## slab model of the tetragonal ZrO$_2$ (101) surface (P42/nmc, free-standing, 6 cation layers), hkl with respect to a = 3.6 Å, b = 3.6 Å, c = 5.2 Å, bare surfaces, 1 Y on Zr sites and 1 interstitial H per 45 Å² supercell, dopants in the first cation layer
r2SCAN on r2SCAN+rVV10 geometries results
remark: the same calculation in r2SCAN+rVV10 missed its lab check; the doped film is only metastable with the dopants in the middle
segregation energy from the film's middle (negative if favorable): -1.912 eV per Y